DFT results

Q: What does r2SCAN+rVV10 give for a Co atom (in C2CoNO3; bonded to N and 2 C, and to N of the surface) of the adsorbed product of the step Co(CO)3(NO) → Co(CO)2(NO)* + CO on β-Si3N4(0001) with 6.0 NH2 and 6.0 NH per nm² (coverage 0.67 per nm²) (remark: the product may have lower forms)?
A: The d(Co–N) is 1.63 angstrom, the smallest bonded Co–C distance is 1.75 angstrom, the maximum bond distance r$_{max}$(Co–C) is 1.76 angstrom, the adsorbate–surface Co–N bond length is 2.06 angstrom and the vertical distance above the highest heavy atom of the adsorbate-free surface is 1.9 angstrom.